a-In-Ga-O (cation ratio In:Ga = 3:1), In atom (neighbours O at 2.11, 2.13, 2.20, 2.30 and 2.38 Å; H at 1.81 Å; nearest metal In at 3.22 Å; 1.81 Å from the defect) at an O vacancy holding two H (charge 0; as two H on metals; the missing O was bonded to 4 In; nearest metals In at 2.2 Å, In at 2.2 Å, In at 2.2 Å, In at 2.4 Å and In at 3.7 Å) | r2SCAN ΔSCF (remark: not checked against measurements; a learned potential made the glass) | In 3d XPS binding energy shift vs. the mean over In atoms in the defect-free film: 0.08 eV
isolated W adatom on Ru(0001) whose top layer contains Ag at a fraction of 1/4 | DFT (PBEsol) (remark: not checked against measurements; the added element's arrangement is assumed) | lowest-barrier direction's hop activation energy: 2.455 eV | E_a (exchange mechanism, adatom with surface atom): 2.431 eV
α-cristobalite SiO2(101) with single silanols (one OH per surface Si) at 4.9 per nm², reaction O-Mn(iPr-amd)* + NH3 → O-Mn(NH2)* + HiPr-amd (co-reactant's ligand exchange; following O-H* + Mn(iPr-amd)2 → O-Mn(iPr-amd)* + HiPr-amd; the grafted Mn is bonded to one O and one OH of the surface; iPr-amd = N,N'-diisopropylacetamidinato), cell cross-section 1.63 nm² parallel to the surface | transition-state theory on RPBE//r2SCAN+rVV10 (remark: r2SCAN+rVV10 missed its lab check on barriers; a barrierless path may exist) | log10 of the number of barrier crossings per second per free site from the gas at 1 Torr, 100 °C: -3.3 | log10 of the number of barrier crossings per second per free site from the gas at 1 Torr, 200 °C: -2.2 | log10 of the number of barrier crossings per second per free site from the gas at 1 Torr, 300 °C: -1.5 | log10 of the number of barrier crossings per second per free site from the gas at 1 Torr, 400 °C: -0.9 | log10 of the rate constant in s⁻¹ from the adsorbed state at 100 °C: 0.8 | log10 of the rate constant in s⁻¹ from the adsorbed state at 200 °C: 3.2
reaction Ir(CH2CHCHCH2)(Cp)* → Ir(cyclo[CCHCHCHCH])(CH2CHCHCH2)* + H* on Ir(100) | harmonic transition-state theory on r2SCAN+rVV10//rev-vdW-DF2 (remark: the same calculation in rev-vdW-DF2 missed its lab check on barriers) | log10 of the forward rate constant in s⁻¹ at 200 °C: 6.4 | log10 of the forward rate constant in s⁻¹ at 300 °C: 7.6 | log10 of the forward rate constant in s⁻¹ at 400 °C: 8.4 | log10 of the fraction of gas-phase collisions with the surface that lead to reaction at 300 °C: 0.0
a-Ga-Zn-O (cation ratio Ga:Zn = 5:1), Zn atom (neighbours O at 1.89, 2.09 and 2.11 Å; H at 1.67 Å; nearest metal Ga at 2.70 Å; 1.67 Å from the defect) at an O vacancy holding one H (charge -1; as H on metal; the missing O was bonded to 2 Ga and 1 Zn; nearest metals Ga at 1.4 Å, Ga at 1.8 Å, Zn at 2.8 Å, Ga at 3.2 Å and Ga at 3.3 Å) | DFT (r2SCAN) (remark: not checked against measurements; a learned potential made the glass; metals trap two of the electrons; without the cell's charged background, about 0.2 eV higher per unit of positive charge; with the core hole its sign may differ) | Zn 1s binding energy shift in the initial-state approximation, relative to the Zn mean in the pristine film: 0.49 eV | initial-state Zn 1s core-level shift (CLS) from the same atom's binding energy in the pristine structure: -0.07 eV
one Pt adatom on the Au(111) surface biaxially compressed by 3% | transition-state theory on RPBE with r2SCAN+rVV10's prefactor (remark: not checked against measurements) | hop frequency per pathway in the easiest direction at 25 °C: 8.9e+10 s⁻¹
reaction Cu(hfac)2(g) + 4 Al(CH3)2Cl(g) → CuAl(s) + 2 Al(hfac)Cl2(g) + Al(CH3)3(g) + 5 CH3(g), hfac: hexafluoroacetylacetonate | RPBE//rev-vdW-DF2 (remark: this method missed its lab check, putting depositions too far uphill) | electronic energy of reaction: 4.30 eV | reaction free energy ΔG(T = 200 °C, p_i = 1 bar for each gas): 2.26 eV | reaction free energy ΔG(T = 300 °C, p_i = 1 bar for each gas): 1.92 eV | reaction free energy ΔG(T = 400 °C, p_i = 1 bar for each gas): 1.59 eV
RhCl2* → RhCl* + Cl* on I-precovered Al/Rh-terminated RhAl(110) (4.9 I/nm²), 1.01 nm² of surface per periodic cell | RPBE//rev-vdW-DF2 (remark: this method puts whole depositions too far uphill) | surface reaction energy ΔE, each adsorbate in its own cell: -0.44 eV
H elimination from adsorbed cyclo[CH(SiH3)CHCHCHCH] to cyclo[CH(SiH2)CHCHCHCH]* and H* on the ZrSi2(021) surface terminated by Si (axes c < a < b) | RPBE//rev-vdW-DF2 (remark: the barrier may be too low, as DFT didn't follow the whole path) | activation energy from the adsorbed reactant: 0.69 eV | energy of the activated complex relative to the reactant in the gas phase: 0.68 eV
monoclinic ZrO2 (P21/c), Ga on Zr's site, charge +2, spin 3/2, about C1 symmetry, nucleus: O with 3 Zr at 2.09 to 2.17 Å and 1 O at 2.30 Å, 5.15 Å from the atom with the most spin | DD-PBE0 on HSE06 geometries (remark: a lower, rearranged state exists) | Fermi contact hyperfine coupling a_iso of ¹⁷O: -15.2 MHz | anisotropic ¹⁷O hyperfine coupling constant b (A∥ = a + 2b): -16.6 MHz | ¹⁷O C_Q: -4.62 MHz | net spin within the atom's Voronoi cell: 0.307 electrons
alpha-Al2O3 (R-3c), Rh on Al's site, charge +2, spin 1, about C1 symmetry, nucleus: O with 3 Al at 1.89 to 2.06 Å and 1 Rh at 1.90 Å, 1.9 Å from the atom with the most spin | hybrid DFT (HSE06) | Fermi contact hyperfine coupling a_iso of ¹⁷O: -8.40 MHz | anisotropic ¹⁷O hyperfine coupling constant b (A∥ = a + 2b): -15.3 MHz | ¹⁷O C_Q: -4.69 MHz | electric field gradient asymmetry parameter: 0.57 | net spin within the atom's Voronoi cell: 0.168 electrons | spin-up minus spin-down s occupation in the atom's PAW sphere: 0.003 electrons
initially bare TiN(100), then modified (added H: 5.6 per nm²), recoil ejection of TiH from the surface, kick along the outward normal to the group TiH as a whole with ligands that it shared with its neighbours, which has 4 Ti-N and 3 H-Ti bonds to the surface and whose Ti lies 2.37 Å below the highest atom, 0.71 nm² cell at 0 K, one trajectory after a recoil of 9.044 eV | r2SCAN molecular dynamics | perpendicular kinetic energy E_⊥ of TiH at 8.8 fs: 7.60 eV | perpendicular kinetic energy E_⊥ of TiH at 19.3 fs: 6.23 eV | perpendicular kinetic energy E_⊥ of TiH at 29.8 fs: 4.92 eV | perpendicular kinetic energy E_⊥ of TiH at 41.78 fs: 2.99 eV | perpendicular kinetic energy E_⊥ of TiH at 57.89 fs: 2.07 eV | perpendicular kinetic energy E_⊥ of TiH at 77.25 fs: 1.38 eV
PtAl2 (Fm-3m), Au on Pt's site, rich limits set by the pure elements or spontaneous vacancies, ignoring other compounds | RPBE on r2SCAN geometries (remark: not checked against measurements) | heat of solution of bulk gold at the Pt-rich limit: 1.29 eV | heat of solution of bulk gold at the Al-rich limit: -1.35 eV
amorphous 1:4:1 indium-gallium-zinc oxide, Zn atom (with a share of the trapped electrons; neighbours O at 1.90, 1.96 and 2.10 Å; nearest metal In at 2.61 Å; 3.37 Å from the defect) at interstitial H (charge -1; as a hydroxyl; nearest metals Ga at 2.2 Å, Ga at 2.7 Å, Ga at 2.7 Å, Ga at 2.8 Å and In at 3.0 Å) | DFT (r2SCAN) (remark: such values missed their lab check; a learned potential made the glass; metals trap two of the electrons, and in HSE06 such forms are almost never as stable as charge +1; includes a lasting rearrangement of the glass) | ⁶⁷Zn NQCC (C_Q): 25.3 MHz | quadrupolar asymmetry parameter η_Q: 0.18
diniobium nitride (P-31m, no. 162), Cr diffusion by exchange with a vacancy, Nb sublattice, paired with V_Nb, rich limits at the elemental references or the onset of spontaneous vacancy formation, other compounds not considered | DFT (r2SCAN) (remark: this method missed its lab check; diffusion in real samples may be far faster) | diffusion activation energy at the equilibrium vacancy concentration under Nb-rich conditions: 5.48 eV | diffusion activation energy at the equilibrium vacancy concentration under N-rich conditions: 3.90 eV
Si0.5Ge0.5(100), with OH on each dimer's Si and H on its Ge, on alternate sides of the row, surface Si atom (bonded to O, Si and Ge, and to C of the adsorbate; 1.4 Å below the adsorbate-free surface's top heavy atom) beside reacted ZnEt2 (split into C2H5Zn (on Ge and O) and C2H5 (on Si)), coverage 0.82 per nm² | r2SCAN ΔSCF on r2SCAN+rVV10 geometries (remark: its lab check passed, but had no case like this; one random arrangement of the alloy; other products may be lower) | BE(Si 2p3/2) relative to E_vac of the surface prior to adsorption (single-line experimental calibration): 104.79 eV | Si 2p3/2 relative binding energy (substrate line set to zero): 1.16 eV | Si 2p3/2 XPS shift due to initial-state effects, measured from the substrate's own peak: 0.59 eV | final-state term of ΔE_B(Si 2p3/2) relative to the substrate peak: 0.57 eV